Calculations on the point defect Zn_Tl (6-fold site) in Cs2Tl3Br5 (#12) (1 in 9) with AM05 yield a net spin magnetization integrated over the cell of 1 μB and a largest local magnetic moment (spin contribution) of 0.268 μB.
Calculations on the point defect N_O (site 1 of 3) in FeSeO3F (#14) (1 in 24) with r2SCAN+rVV10 (remark: not the ground state) yield a net spin magnetization integrated over the cell of 39 μB and a largest local magnetic moment (spin contribution) of 4.061 μB.